{"formula": "SrMgSnCl₆", "sg": "P4₂nm", "xc": "r2SCAN+rVV10", "ΔE_hull [meV per atom]": 78, "cohesion energy [eV/atom]": 3.73, "crystallographic density Dx [g/cm³]": 2.89, "E_form (SOC) [eV/atom]": -2.046}
{"formula": "YAgF4", "sg": "I41md", "xc": "r2SCAN", "ΔE_hull [meV per atom]": 135, "cohesion energy [eV/atom]": 5.00, "crystallographic density Dx [g/cm³]": 4.43}
{"formula": "Li3RhNp2Se6", "sg": "C2/m", "xc": "r2SCAN", "electric field gradient Vzz at Rh [×10²¹ V/m²]": -1.51, "ηQ(Rh)": 0.19}
{"formula": "Cr₄Ga₂CN", "sg": "P3̄m1", "xc": "r2SCAN", "calculated energy gap [eV]": 0.0}
{"formula": "C₁₂H₂₀", "sg": "P1̄", "xc": "HSE06", "calculated smallest direct band-gap energy Eg,dir [eV]": 5.03, "calculated Eg^SOC [eV]": 5.03}
{"formula": "Tl₂CdSiS₄", "sg": "I4̄2m", "xc": "r2SCAN+rVV10", "Tl 6s PDOS per atom integrated over occupied states": 1.8, "band center ε_6s − E_VBM of occupied Tl states [eV]": -4.16, "Tl 6p PDOS per atom integrated over occupied states": 1.0, "Cd 4d PDOS per atom integrated over occupied states": 10, "band center ε_4d − E_VBM of occupied Cd states [eV]": -8.07, "Si 3p PDOS per atom integrated over occupied states": 2.2}
{"formula": "Ba₂Pd₄In₃Bi", "sg": "P4̄m2", "xc": "r2SCAN", "average Bader volume of Ba [Å^3]": 27.0, "average Bader volume of Pd [Å^3]": 25.1, "average Bader volume of In [Å^3]": 23.0, "average Bader volume of Bi [Å^3]": 28.7}
{"formula": "SrZnOTe", "sg": "P6₃mc", "xc": "r2SCAN shifted to the HSE06 gap", "refractive index perpendicular to the c axis at 589 nm": 2.56, "index of refraction for c-polarized light (589 nm)": 2.29}
{"formula": "Na₂UTaO₆", "sg": "P4mm", "xc": "r2SCAN+U", "unsigned quadrupole coupling constant (QCC) of Ta [MHz]": 1655, "highest ν_NQR(Ta) [MHz]": 355}
{"formula": "Ca₂CoIr₃", "sg": "R3̄m", "xc": "r2SCAN", "Re(ε) at 633 nm": -8.9, "imaginary dielectric function ε2(633 nm)": 26}
{"formula": "SrPt₂Au₄", "sg": "I4/mmm", "xc": "r2SCAN", "unscreened free-carrier plasma energy ħω_p [eV]": 4.26, "minimum unscreened plasma energy over polarizations [eV]": 3.14, "LSPR quality factor −ε′/ε″ (λ = 633 nm)": 0.23, "solar absorptivity of the opaque material [%]": 41, "fraction of daylight transmitted by a 10-nm-thick film [%]": 30, "hyperbolic bandwidth [eV]": 0.00}
{"formula": "ScCo₂RhB", "sg": "P4/mmm", "xc": "r2SCAN", "electronic DOS at the Fermi energy [per eV per atom]": 0.31}
{"formula": "MgCuAl₄", "sg": "Cmcm", "xc": "r2SCAN", "modulus of rigidity [GPa]": 41.7, "tensile modulus [GPa]": 107, "negative ratio of transverse to axial strain": 0.29, "crystallographic density Dx [g/cm³]": 3.24, "B [GPa]": 84.3, "universal anisotropy": 0.52}
{"formula": "TlCeMgS3", "sg": "Pnma", "xc": "r2SCAN+rVV10", "net spin moment [μB/atom]": 0.2}
{"formula": "FeIr₅", "sg": "Cmmm", "xc": "r2SCAN", "partial DOS of Fe 3d states at EF per eV and Fe atom": 0.51, "partial DOS of Ir 5d states at EF per eV and Ir atom": 0.75}
{"formula": "Cs₂Pu₃S₆", "sg": "C2/m", "xc": "r2SCAN+rVV10", "average Bader volume of Cs [Å^3]": 38.0, "average Bader volume of Pu [Å^3]": 20.0, "average Bader volume of S [Å^3]": 32.8}